Relaxed structures from a DFT study of a Si dangling bond (backed by two Si and one Ge, a model of the Pb1 centre) near the interface of SiO2 on Si0.5Ge0.5(001) strained to Si

They can include metastable forms and reference structures, such as a clean host or a free molecule. Learned potentials proposed many of the starting structures, and made any amorphous part.

A reaction's end (ClGe44H6O69Si89, net moment 1 μB), relaxed in r2SCAN:
209
Lattice="10.8886 0 0 0 10.8886 0 0.5626 0.159 30.5215" pbc="T T T"
O 2.85 8.179 0.113
O 8.367 2.685 0.244
Si 1.682 7.1 0.569
Si 3.925 9.34 0.6
Si 1.313 1.278 0.715
Si 4.415 4.135 0.66
Si 7.497 7.37 0.74
Si 9.142 9.116 0.733
Si 7.284 1.553 0.769
Si 9.435 3.804 0.822
Si 2.795 5.407 1.847
Ge 5.613 8.252 1.915
Si 2.809 0.012 1.986
Si 8.303 5.517 1.977
Ge 0.137 8.245 1.954
Ge 5.73 2.799 2.074
Si 8.286 10.833 2.108
Ge 0.095 2.668 2.17
Ge 4.197 6.787 3.28
Ge 4.208 1.399 3.358
Si 1.525 4.113 3.383
Ge 9.702 6.81 3.413
Si 1.484 9.578 3.411
Ge 9.615 1.29 3.547
Si 7.022 4.187 3.468
Si 6.869 9.572 3.463
Si 2.868 8.198 4.718
Si 2.875 2.789 4.772
Si 8.316 2.788 4.843
Ge 0.161 5.421 4.837
Ge 5.545 5.461 4.811
Si 8.293 8.213 4.773
Ge 0.14 10.833 4.912
Ge 5.524 10.912 4.858
Ge 1.536 1.411 6.209
Ge 6.949 1.42 6.225
Si 4.18 4.112 6.213
Si 9.654 4.091 6.242
Ge 1.557 6.847 6.189
Ge 6.959 6.85 6.203
Si 4.141 9.529 6.199
Si 9.597 9.511 6.247
Ge 0.145 2.77 7.649
Ge 5.568 2.799 7.629
Si 8.285 5.432 7.595
Si 2.853 5.452 7.614
Ge 5.56 8.237 7.614
Ge 11.023 8.196 7.613
Si 2.826 10.878 7.604
Si 8.274 10.893 7.617
Ge 4.165 1.386 8.987
Ge 9.613 1.376 9.04
Si 1.529 4.119 9.027
Si 6.965 4.121 9.03
Ge 4.183 6.836 9.035
Ge 9.634 6.794 9
Si 1.489 9.558 9.018
Si 6.931 9.579 9.024
Si 2.865 2.776 10.407
Si 8.281 2.782 10.444
Ge 5.582 5.444 10.439
Ge 11.015 5.418 10.43
Si 2.83 8.24 10.421
Si 8.285 8.2 10.356
Ge 5.536 10.923 10.421
Ge 11.001 10.869 10.447
Ge 1.532 1.397 11.811
Si 4.192 4.1 11.827
Si 9.638 4.098 11.847
Ge 1.51 6.827 11.824
Ge 6.988 6.848 11.819
Si 9.57 9.511 11.787
Si 4.141 9.608 11.82
Ge 6.894 1.43 11.854
Ge 5.568 8.279 13.142
Ge 11.036 2.753 13.227
Si 2.88 5.444 13.209
Si 8.316 5.452 13.238
Ge 10.931 8.169 13.196
Si 8.202 10.83 13.153
Ge 5.521 2.819 13.334
Si 2.833 10.934 13.278
Ge 9.595 1.268 14.489
Si 1.424 9.521 14.533
Si 1.552 4.106 14.602
Ge 4.253 6.882 14.555
Si 6.877 9.563 14.634
Si 6.989 4.175 14.675
Ge 9.602 6.814 14.724
Ge 4.13 1.425 14.791
Si 8.322 2.69 15.909
Si 2.797 8.216 15.874
Si 10.889 10.745 15.896
Ge 11.078 5.407 16.044
Ge 5.79 5.728 16.046
Si 8.2 8.243 16.055
Ge 5.569 10.902 16.136
Si 2.971 3.034 16.172
O 0.96 0.87 16.74
Si 9.988 3.654 17.182
Si 4.203 4.647 17.288
Si 1.798 6.65 17.271
Si 3.945 9.612 17.33
Si 9.349 9.763 17.346
Si 7.253 1.199 17.362
O 2.231 2.714 17.645
Ge 6.88 7.175 17.738
Si 0.727 2.088 17.789
O 3.061 5.73 17.797
O 8.356 10.975 17.87
H 3.019 10.565 18.003
O 1.054 7.398 18.516
O 4.985 4.056 18.596
O 6.713 2.022 18.665
O 9.866 9.003 18.715
Si 5.273 8.527 18.874
O 0.374 1.417 19.214
Si 6.277 3.428 19.335
O 9.581 6.397 19.328
Si 10.59 7.689 19.34
O 7.561 4.443 19.359
Cl 1.149 4.558 19.608
Si 8.001 6.01 19.574
O 5.902 9.785 19.748
O 4.658 7.487 19.998
H 11.034 4.742 20.383
Si 10.924 1.157 20.759
O 5.802 3.138 20.839
O 11.03 8.01 20.863
O 9.313 1.034 21.019
O 7.8 6.302 21.18
O 0.692 10.62 21.181
O 4.706 0.771 21.313
Si 5.608 10.326 21.254
O 0.627 2.366 21.638
O 3.252 2.904 21.595
Si 4.501 7.586 21.613
Si 4.747 2.329 21.753
Si 10.94 9.289 21.847
O 7.03 10.705 21.911
O 3.02 7.039 21.993
O 4.793 9.14 22.024
O 9.365 9.552 22.141
Si 8.593 10.975 22.136
Si 1.845 3.117 22.383
O 1.522 4.728 22.425
O 5.573 6.676 22.401
Si 7.067 6.12 22.626
Si 2.408 5.943 23.023
O 7.044 4.567 23.108
O 0.832 9.006 23.221
O 5.304 2.525 23.264
O 8.802 0.797 23.563
O 3.67 5.205 23.707
O 7.767 6.979 23.817
O 1.896 2.455 23.851
Si 6.315 3.491 24.086
O 1.552 6.686 24.168
Si 0.737 8.037 24.506
H 2.322 2.954 24.555
O 10.098 7.648 24.778
O 7.365 2.555 24.871
Si 8.175 1.164 24.994
O 5.499 4.298 25.233
Si 4.082 5.06 25.25
Si 8.617 7.204 25.18
O 7.209 10.825 25.465
O 1.346 8.764 25.794
O 2.888 4.158 25.889
O 4.18 6.52 25.911
O 9.415 1.406 26.005
O 8.685 5.8 26.005
O 8.007 8.38 26.129
O 5.481 8.831 26.253
Si 6.929 9.555 26.438
H 2.924 10.635 26.434
O 0.816 2.706 26.69
Si 4.6 7.664 26.972
Si 2.194 9.48 26.967
Si 10.207 2.234 27.138
Si 2.098 3.562 27.168
O 9.378 3.599 27.453
Si 8.984 5.178 27.472
O 3.264 8.381 27.544
O 3.152 2.6 27.923
O 6.973 10.165 27.948
O 5.283 4.2 27.959
O 1.681 4.8 28.105
O 10.217 6.027 28.134
O 5.463 6.884 28.113
O 1.166 9.992 28.11
O 5.457 1.483 28.234
O 7.636 5.34 28.348
O 10.384 1.203 28.382
Si 4.621 2.831 28.553
Si 6.058 5.469 28.642
Si 6.195 0.242 28.991
Si 0.597 5.552 29.036
Si 11.049 10.788 29.094
O 9.933 9.759 29.677
O 1.388 6.758 29.769
H 7.767 7.299 29.828
O 5.094 10.239 29.785
O 7.261 0.915 29.993
O 4.497 3.103 30.145
O 10.902 4.49 30.094
H 2.437 2.332 30.227
O 5.807 5.377 30.247
O 0.938 0.366 30.426

A reaction's end (ClGe44H6O69Si89, net moment 1 μB), relaxed in r2SCAN:
209
Lattice="10.8886 0 0 0 10.8886 0 0.5626 0.159 30.5215" pbc="T T T"
O 2.855 8.18 0.114
O 8.372 2.688 0.24
Si 4.404 4.15 0.642
Si 1.681 7.106 0.565
Si 3.931 9.34 0.599
Si 1.318 1.274 0.701
Si 7.499 7.374 0.739
Si 9.143 9.123 0.729
Si 7.285 1.56 0.761
Si 9.439 3.808 0.821
Si 2.79 5.411 1.847
Ge 5.616 8.252 1.919
Si 2.814 0.014 1.981
Si 8.306 5.521 1.977
Ge 0.138 8.251 1.952
Ge 5.728 2.814 2.057
Si 8.284 10.839 2.105
Ge 0.098 2.664 2.162
Ge 4.213 1.407 3.349
Ge 4.197 6.787 3.28
Si 1.525 4.11 3.381
Ge 9.705 6.815 3.412
Si 1.488 9.581 3.408
Ge 9.617 1.291 3.543
Si 7.022 4.189 3.463
Si 6.872 9.575 3.464
Si 2.872 8.201 4.718
Si 2.881 2.789 4.771
Si 8.319 2.791 4.839
Ge 0.162 5.421 4.836
Ge 5.547 5.462 4.811
Si 8.298 8.216 4.775
Ge 5.527 0.03 4.854
Ge 0.143 10.835 4.909
Ge 1.542 1.409 6.207
Ge 6.955 1.423 6.224
Si 4.185 4.112 6.215
Si 9.656 4.093 6.243
Ge 1.56 6.847 6.189
Ge 6.963 6.851 6.203
Si 4.146 9.534 6.199
Si 9.604 9.513 6.249
Ge 0.152 2.768 7.646
Ge 5.577 2.802 7.631
Si 8.287 5.434 7.599
Si 2.858 5.453 7.615
Ge 0.141 8.198 7.617
Ge 5.565 8.24 7.614
Si 2.831 10.877 7.608
Si 8.28 10.896 7.618
Ge 4.173 1.388 8.987
Ge 9.624 1.376 9.043
Si 1.535 4.117 9.026
Si 6.969 4.125 9.039
Ge 4.186 6.839 9.037
Ge 9.639 6.796 9.002
Si 1.498 9.554 9.028
Si 6.938 9.582 9.024
Si 2.876 2.779 10.408
Si 8.296 2.786 10.445
Ge 5.582 5.45 10.447
Ge 11.02 5.416 10.428
Si 2.837 8.233 10.437
Si 8.29 8.204 10.359
Ge 5.54 10.92 10.421
Ge 11.01 10.868 10.454
Ge 1.55 1.396 11.81
Ge 6.907 1.432 11.843
Si 4.193 4.107 11.838
Ge 1.516 6.806 11.836
Ge 6.989 6.859 11.825
Si 9.582 9.503 11.795
Si 4.154 9.605 11.831
Si 9.649 4.104 11.856
Si 8.201 10.827 13.146
Ge 11.063 2.761 13.223
Si 2.878 5.431 13.246
Si 8.319 5.465 13.241
Ge 10.935 8.144 13.206
Ge 5.577 8.281 13.17
Ge 5.548 2.823 13.322
Si 2.845 10.931 13.282
Ge 9.613 1.277 14.457
Si 1.435 9.501 14.524
Ge 4.251 6.885 14.58
Si 1.562 4.079 14.654
Si 6.997 4.197 14.684
Si 6.9 9.572 14.656
Ge 4.17 1.429 14.772
Ge 9.586 6.814 14.754
Si 8.337 2.681 15.838
Si 2.806 8.236 15.905
Si 10.891 10.741 15.853
Ge 11.088 5.413 16.054
Ge 5.777 5.727 16.078
Si 8.213 8.267 16.1
Ge 5.606 10.934 16.144
Si 3.031 2.998 16.193
O 1.005 0.892 16.611
Si 4.185 4.651 17.33
Si 1.797 6.667 17.297
Si 3.947 9.668 17.33
Si 7.3 1.255 17.361
Si 9.385 9.806 17.371
O 2.406 2.541 17.683
Si 10.423 3.83 17.683
Ge 6.84 7.212 17.742
Si 0.884 1.965 17.81
O 3.038 5.726 17.825
O 8.39 0.136 17.875
H 3.014 10.626 17.98
H 9.038 3.766 18.162
O 6.765 2.106 18.642
O 4.948 4.062 18.646
O 1.043 7.38 18.553
O 9.943 9.091 18.741
Si 5.246 8.566 18.875
O 0.487 1.184 19.165
O 9.484 6.527 19.278
Si 6.262 3.465 19.364
Cl 0.573 4.443 19.435
O 7.481 4.542 19.43
Si 10.583 7.726 19.366
Si 7.944 6.101 19.613
O 5.91 9.803 19.748
O 4.634 7.523 19.997
Si 10.992 1.077 20.728
O 5.831 3.098 20.859
O 11.004 7.999 20.902
O 9.377 0.978 20.973
O 7.795 6.395 21.221
O 4.72 0.75 21.349
Si 5.643 10.324 21.265
O 0.752 10.573 21.252
O 0.683 2.33 21.531
O 3.276 2.887 21.558
Si 4.498 7.601 21.617
Si 4.758 2.312 21.766
Si 10.959 9.264 21.909
O 7.075 10.711 21.886
O 3.004 7.112 22.007
O 4.857 9.131 22.049
Si 8.632 10.993 22.131
O 1.566 4.769 22.173
O 9.396 9.569 22.227
Si 1.844 3.155 22.274
O 5.529 6.628 22.384
Si 7.039 6.13 22.642
Si 2.376 5.939 22.936
O 7.05 4.568 23.096
O 5.296 2.53 23.28
O 0.852 8.963 23.279
O 8.79 0.892 23.525
O 3.61 5.182 23.659
O 1.81 2.6 23.787
O 7.674 6.989 23.865
Si 6.307 3.51 24.087
O 1.465 6.578 24.104
H 2.247 3.104 24.48
Si 0.704 7.94 24.514
O 10.05 7.596 24.743
O 7.34 2.578 24.903
Si 8.175 1.197 24.977
O 5.478 4.351 25.2
Si 4.049 5.093 25.2
Si 8.575 7.192 25.197
O 7.238 10.829 25.435
O 4.151 6.565 25.84
O 2.876 4.195 25.879
O 1.311 8.579 25.851
O 9.42 1.423 25.985
O 8.645 5.791 26.025
O 8.018 8.387 26.152
O 5.492 8.848 26.219
H 2.823 10.562 26.303
Si 6.939 9.571 26.421
O 0.816 2.72 26.678
Si 4.609 7.676 26.925
Si 2.162 9.418 26.939
Si 10.212 2.238 27.126
Si 2.099 3.576 27.153
O 9.378 3.595 27.462
Si 8.978 5.171 27.484
O 3.294 8.397 27.541
O 3.156 2.609 27.897
O 5.301 4.19 27.94
O 6.972 10.183 27.93
O 5.479 6.871 28.043
O 1.687 4.801 28.111
O 10.219 6.025 28.127
O 1.159 9.967 28.089
O 5.447 1.48 28.234
O 10.395 1.194 28.359
O 7.645 5.33 28.383
Si 4.62 2.834 28.538
Si 6.058 5.468 28.621
Si 6.197 0.246 28.985
Si 0.599 5.558 29.032
Si 11.056 10.779 29.075
O 9.935 9.762 29.673
O 1.389 6.767 29.763
H 7.763 7.305 29.829
O 5.109 10.234 29.787
O 7.265 0.923 29.983
O 4.488 3.117 30.128
O 10.905 4.502 30.098
H 2.443 2.336 30.222
O 5.768 5.406 30.222
O 0.958 0.358 30.4

A reaction's end (ClGe44H6O69Si89, net moment 1 μB), relaxed in r2SCAN:
209
Lattice="10.8886 0 0 0 10.8886 0 0.5626 0.159 30.5215" pbc="T T T"
O 2.853 8.154 0.138
O 8.365 2.664 0.257
Si 4.37 4.136 0.647
Si 1.679 7.08 0.589
Si 3.924 9.318 0.625
Si 1.304 1.233 0.702
Si 9.127 9.099 0.745
Si 7.27 1.538 0.765
Si 9.432 3.781 0.841
Si 7.489 7.347 0.762
Si 2.782 5.393 1.879
Ge 5.61 8.228 1.943
Si 8.299 5.493 1.997
Ge 0.127 8.228 1.964
Si 2.8 10.875 2.001
Ge 5.705 2.79 2.052
Si 8.27 10.817 2.116
Ge 0.098 2.634 2.171
Ge 4.196 6.763 3.307
Ge 4.207 1.381 3.363
Si 1.521 4.079 3.402
Ge 9.703 6.787 3.429
Si 1.48 9.55 3.429
Si 7.008 4.155 3.472
Si 6.871 9.55 3.485
Ge 9.614 1.262 3.554
Si 2.869 8.174 4.742
Si 2.88 2.762 4.792
Ge 5.548 5.433 4.832
Si 8.299 8.19 4.795
Si 8.315 2.762 4.851
Ge 0.162 5.395 4.855
Ge 0.139 10.808 4.928
Ge 5.525 10.894 4.872
Ge 1.542 1.381 6.227
Ge 6.959 1.392 6.246
Si 4.19 4.082 6.238
Ge 1.565 6.815 6.214
Ge 6.969 6.821 6.223
Si 4.15 9.507 6.219
Si 9.656 4.063 6.258
Si 9.607 9.483 6.271
Si 2.867 5.423 7.642
Si 8.296 5.406 7.62
Ge 0.148 8.169 7.641
Ge 5.574 8.212 7.633
Si 2.836 10.852 7.627
Si 8.287 10.865 7.643
Ge 0.155 2.744 7.667
Ge 5.584 2.772 7.656
Ge 4.18 1.356 9.013
Ge 9.65 6.763 9.028
Si 1.51 9.528 9.048
Ge 9.632 1.348 9.066
Si 1.546 4.083 9.055
Si 6.984 4.093 9.06
Ge 4.204 6.808 9.06
Si 6.949 9.547 9.052
Si 2.889 2.746 10.443
Si 8.305 8.169 10.39
Ge 5.553 10.892 10.445
Si 8.306 2.755 10.475
Ge 5.605 5.418 10.472
Ge 11.037 5.388 10.457
Si 2.857 8.211 10.453
Ge 11.028 10.846 10.476
Si 9.601 9.482 11.812
Ge 1.567 1.36 11.855
Ge 6.909 1.404 11.875
Si 4.219 4.073 11.865
Si 9.671 4.065 11.883
Ge 1.542 6.787 11.851
Ge 7.015 6.812 11.864
Si 4.175 9.573 11.857
Ge 10.97 8.136 13.216
Ge 5.595 8.242 13.192
Si 8.221 10.802 13.164
Ge 11.079 2.73 13.269
Si 2.91 5.413 13.256
Si 8.353 5.415 13.283
Si 2.876 10.895 13.325
Ge 5.554 2.797 13.373
Ge 9.616 1.238 14.491
Ge 4.281 6.845 14.617
Si 1.476 9.457 14.569
Si 1.6 4.071 14.668
Si 7.027 4.142 14.728
Si 6.927 9.53 14.662
Ge 4.17 1.403 14.837
Ge 9.658 6.783 14.751
Si 10.948 10.736 15.872
Si 8.388 2.662 15.952
Si 2.825 8.166 15.963
Ge 11.137 5.401 16.103
Ge 5.83 5.7 16.107
Si 8.281 8.227 16.074
Ge 5.636 10.885 16.157
Si 3.014 2.998 16.255
O 1.036 0.949 16.589
Si 10.033 3.66 17.238
Si 4.009 9.601 17.345
Si 7.341 1.148 17.397
Si 4.269 4.592 17.373
Si 1.867 6.577 17.398
Si 9.461 9.736 17.365
O 2.248 2.707 17.734
Si 0.753 2.053 17.75
Ge 6.976 7.155 17.768
O 3.106 5.633 17.918
O 8.435 10.914 17.904
H 3.093 10.552 18.038
O 5.096 3.996 18.649
O 6.829 1.977 18.705
O 1.158 7.208 18.722
O 10.02 8.938 18.692
Si 5.381 8.55 18.864
O 11.205 1.209 19.059
O 7.687 4.422 19.346
Si 6.418 3.396 19.36
Si 10.676 7.654 19.444
O 9.653 6.383 19.471
Si 8.073 5.988 19.637
O 6.005 9.837 19.7
O 4.766 7.544 20.013
Si 10.971 1.229 20.654
O 6 3.125 20.884
O 11.075 8.11 20.944
O 9.387 1.208 21.042
O 4.702 0.838 21.176
O 0.798 2.569 21.178
O 7.749 6.267 21.218
Si 5.672 10.437 21.173
O 0.731 10.75 21.25
O 3.393 3.076 21.371
Si 4.577 7.716 21.616
Si 4.81 2.376 21.672
O 7.06 10.919 21.826
Si 10.943 9.418 21.886
Si 1.94 3.303 22.041
O 1.632 4.929 21.99
O 3.063 7.265 21.975
O 4.901 9.264 21.996
Si 8.619 0.249 22.116
O 9.357 9.696 22.091
O 5.565 6.778 22.46
H 10.815 4.809 22.747
Si 7.026 6.133 22.673
Si 2.403 6.084 22.851
O 5.218 2.5 23.235
O 6.86 4.6 23.161
O 0.759 9.147 23.305
Cl 9.809 4.357 23.425
O 1.848 2.674 23.518
O 8.771 0.897 23.578
O 3.566 5.279 23.631
O 1.404 6.701 23.949
O 7.741 6.981 23.857
Si 6.174 3.482 24.106
H 2.14 3.159 24.297
Si 0.685 8.048 24.483
O 10.061 7.677 24.82
O 7.24 2.569 24.902
Si 8.094 1.2 25.003
O 5.298 4.253 25.23
Si 3.932 5.097 25.188
Si 8.586 7.213 25.218
O 7.151 10.827 25.43
O 2.7 4.221 25.789
O 1.394 8.625 25.796
O 4.078 6.538 25.885
O 9.306 1.429 26.048
O 8.636 5.831 26.074
O 7.973 8.403 26.146
O 5.441 8.82 26.217
Si 6.878 9.565 26.418
H 2.854 10.603 26.401
O 0.761 2.668 26.665
Si 4.566 7.658 26.95
Si 2.165 9.436 26.962
Si 2.029 3.564 27.108
Si 10.155 2.231 27.156
O 9.368 3.615 27.497
Si 8.964 5.191 27.523
O 3.266 8.393 27.582
O 3.145 2.639 27.818
O 5.301 4.186 27.948
O 6.914 10.179 27.926
O 1.628 4.771 28.092
O 5.455 6.864 28.059
O 1.101 9.949 28.073
O 10.196 6.042 28.185
O 5.397 1.474 28.26
O 10.357 1.186 28.387
O 7.626 5.335 28.417
Si 4.582 2.845 28.526
Si 6.039 5.466 28.642
Si 6.162 0.241 28.998
Si 0.585 5.538 29.055
Si 11.018 10.759 29.084
O 9.903 9.738 29.686
O 1.409 6.727 29.78
O 5.091 10.224 29.816
H 7.748 7.285 29.853
O 7.25 0.913 29.978
O 4.414 3.139 30.113
O 10.902 4.477 30.12
H 2.426 2.274 30.202
O 5.74 5.399 30.24
O 0.937 0.316 30.408

A reaction's end (ClGe44H6O69Si89, net moment 1 μB), relaxed in r2SCAN:
209
Lattice="10.8886 0 0 0 10.8886 0 0.5626 0.159 30.5215" pbc="T T T"
O 2.855 8.17 0.122
O 8.37 2.678 0.244
Si 4.397 4.152 0.626
Si 1.681 7.095 0.572
Si 3.932 9.329 0.608
Si 1.314 1.258 0.699
Si 7.495 7.363 0.749
Si 9.137 9.115 0.735
Si 7.279 1.55 0.758
Si 9.434 3.797 0.83
Si 2.79 5.402 1.853
Ge 5.612 8.24 1.931
Ge 5.718 2.808 2.047
Si 8.301 5.508 1.988
Ge 0.133 8.24 1.955
Si 2.808 10.89 1.987
Si 8.275 10.83 2.111
Ge 0.094 2.647 2.165
Ge 4.193 6.775 3.293
Ge 4.21 1.399 3.351
Si 1.523 4.096 3.384
Ge 9.703 6.803 3.42
Si 1.484 9.567 3.416
Si 7.012 4.173 3.469
Si 6.869 9.565 3.474
Ge 9.611 1.279 3.553
Si 2.866 8.188 4.732
Si 2.877 2.777 4.778
Ge 0.16 5.407 4.843
Ge 5.543 5.447 4.823
Si 8.295 8.204 4.785
Si 8.312 2.778 4.851
Ge 0.138 10.82 4.919
Ge 5.521 10.909 4.863
Ge 1.54 1.394 6.215
Ge 6.95 1.409 6.24
Si 4.18 4.097 6.228
Ge 1.555 6.831 6.205
Ge 6.96 6.838 6.213
Si 4.143 9.523 6.211
Si 9.653 4.082 6.254
Si 9.6 9.5 6.263
Ge 5.569 2.787 7.65
Si 2.854 5.436 7.633
Si 8.286 5.425 7.613
Ge 5.563 8.226 7.626
Ge 11.024 8.183 7.633
Si 2.828 10.867 7.622
Si 8.275 10.879 7.636
Ge 0.149 2.751 7.656
Ge 4.168 1.372 9.013
Si 1.531 4.093 9.044
Ge 9.629 6.789 9.027
Si 1.495 9.543 9.039
Si 6.931 9.565 9.046
Ge 9.62 1.362 9.058
Si 6.967 4.113 9.051
Ge 4.188 6.822 9.05
Si 2.872 2.761 10.441
Ge 11.011 5.393 10.437
Si 2.839 8.223 10.443
Si 8.278 8.192 10.395
Ge 5.54 10.907 10.448
Si 8.289 2.772 10.459
Ge 5.585 5.435 10.466
Ge 11.004 10.852 10.471
Ge 1.54 1.371 11.842
Ge 1.519 6.786 11.824
Si 9.574 9.501 11.825
Ge 6.91 1.421 11.87
Si 4.207 4.087 11.865
Si 9.636 4.089 11.874
Ge 6.982 6.836 11.866
Si 4.154 9.583 11.852
Ge 11.047 2.751 13.243
Si 2.889 5.434 13.243
Ge 10.926 8.1 13.192
Ge 5.569 8.265 13.209
Si 8.215 10.843 13.194
Si 8.31 5.434 13.285
Si 2.838 10.896 13.308
Ge 5.555 2.808 13.365
Ge 9.599 1.303 14.532
Si 1.419 9.436 14.515
Si 1.565 4.089 14.631
Ge 4.233 6.871 14.623
Si 6.902 9.567 14.678
Ge 4.161 1.401 14.795
Si 6.989 4.179 14.753
Ge 9.606 6.785 14.771
Si 10.922 10.719 15.835
Si 8.336 2.7 16.004
Si 2.755 8.187 15.958
Ge 11.093 5.37 16.092
Ge 5.768 5.729 16.125
Si 8.251 8.269 16.095
Si 3.017 3.007 16.165
Ge 5.579 10.896 16.183
O 1.178 0.761 16.56
Si 10.164 3.504 17.231
Si 4.179 4.609 17.35
Si 7.272 1.186 17.425
Si 1.783 6.59 17.379
Si 3.913 9.63 17.36
Si 9.429 9.801 17.374
Si 0.887 1.883 17.692
O 2.337 2.615 17.662
Ge 6.865 7.24 17.732
O 3.016 5.643 17.898
O 8.39 10.969 17.908
H 3.013 10.585 18.058
O 4.897 3.921 18.638
O 6.769 2.036 18.722
O 1.056 7.225 18.687
O 10.053 9.092 18.715
Si 5.273 8.571 18.874
O 0.485 1.111 19.055
Cl 10.132 3.865 19.289
O 7.4 4.58 19.293
Si 6.255 3.435 19.36
O 9.463 6.59 19.354
Si 10.604 7.734 19.423
Si 7.922 6.104 19.596
O 5.918 9.84 19.714
O 4.717 7.524 20.022
Si 11.02 1.123 20.634
O 5.881 3.151 20.891
O 11.017 8.07 20.948
O 9.418 1.055 20.956
O 7.741 6.321 21.211
Si 5.673 10.377 21.228
O 0.779 10.652 21.246
O 4.735 0.795 21.311
O 0.771 2.427 21.305
O 3.327 2.955 21.554
Si 4.547 7.648 21.635
Si 4.791 2.346 21.765
O 7.107 10.786 21.82
Si 10.982 9.356 21.928
O 1.601 4.874 21.97
O 3.032 7.21 22.002
O 4.92 9.181 22.039
Si 8.652 0.198 22.112
Si 1.852 3.26 22.145
O 9.422 9.671 22.248
O 5.529 6.663 22.449
Si 7.032 6.118 22.66
Si 2.357 6.004 22.849
O 7.035 4.566 23.141
O 5.304 2.517 23.293
O 0.866 9.06 23.306
O 8.742 1.002 23.505
O 3.539 5.21 23.622
O 1.661 2.749 23.663
O 7.715 6.987 23.848
H 10.062 4.055 24.032
O 1.391 6.604 23.991
Si 6.276 3.515 24.123
H 2.083 3.223 24.388
Si 0.704 7.977 24.49
O 10.05 7.669 24.754
Si 8.146 1.223 24.982
O 7.287 2.595 24.982
O 5.404 4.372 25.186
Si 3.98 5.121 25.163
Si 8.589 7.208 25.193
O 7.236 10.822 25.409
O 2.808 4.221 25.842
O 4.092 6.59 25.814
O 1.363 8.537 25.837
O 9.4 1.423 25.984
O 8.677 5.805 26.018
O 7.997 8.383 26.151
O 5.478 8.848 26.193
H 2.804 10.568 26.31
Si 6.924 9.572 26.403
O 0.806 2.701 26.663
Si 4.593 7.678 26.905
Si 2.161 9.41 26.939
Si 10.202 2.233 27.122
Si 2.081 3.573 27.131
O 9.382 3.599 27.461
Si 8.986 5.177 27.48
O 3.303 8.413 27.558
O 3.16 2.615 27.853
O 5.315 4.174 27.923
O 6.954 10.185 27.911
O 5.471 6.855 28.003
O 1.672 4.779 28.114
O 10.22 6.026 28.14
O 1.127 9.944 28.07
O 5.43 1.468 28.24
O 10.386 1.187 28.354
O 7.644 5.338 28.365
Si 4.613 2.833 28.522
Si 6.056 5.463 28.599
Si 6.19 0.238 28.984
Si 0.598 5.547 29.041
Si 11.044 10.768 29.067
O 9.924 9.759 29.68
O 1.399 6.752 29.767
H 7.756 7.293 29.84
O 5.115 10.22 29.797
O 7.266 0.915 29.975
O 4.465 3.128 30.11
O 10.901 4.498 30.11
H 2.443 2.325 30.225
O 5.758 5.406 30.201
O 0.966 0.343 30.382
